compound & system & method & remark & result \\
\hline
the reaction cyclo[C(CHCH2)CCCHCH]* + O* → cyclo[C(CHCH)CCCHCH]* + OH* on Ru(10-15) & - & RPBE//rev-vdW-DF2 & not checked against measurements & reaction energy (each species adsorbed separately) 0.52 eV \\
methyl-terminated amorphous SiO$_2$ with residual OH (2.8 Si-CH$_3$ and 1.4 OH per nm²), a model of SiOCH & reaction OH* + benzotriazole → C6H4N3* + H2O, surface cell area 1.45 nm² & ωB97M-V//r2SCAN+rVV10 & not checked against measurements; one patch of a glass that a learned potential made; the slab may have a lower form & reaction energy (from the separated reactants to the adsorbed products) 0.02 eV; reaction energy (from the separated reactants to the separated products) 0.31 eV; desorption energy of the gaseous product 0.28 eV \\
amorphous TiO$_2$ with 4.1 OH per 100 Å² of surface & reaction HfCl4 → HfCl3* + Cl*, surface cell area 1.46 nm² & r2SCAN+rVV10 & not checked against measurements; one patch of a glass that a learned potential made; other bonds change too & reaction energy (from the separated reactants to the adsorbed products) -1.79 eV \\
cleavage of chlorine from surface-bound RuCl(CO)$_3$, with Ru(CO)$_3$ and Cl both staying adsorbed, on RuAl(100) terminated by aluminum & - & rev-vdW-DF2 & this method puts whole depositions too far uphill & reaction energy (each species adsorbed separately) -1.30 eV \\